Simulation summary

1. Ti3RuRh2SiP2 (Amm2), spin-orbit: if heavy: isotropic Eliashberg theory in r2SCAN superconducting temperature by isotropic Eliashberg theory 2.0 K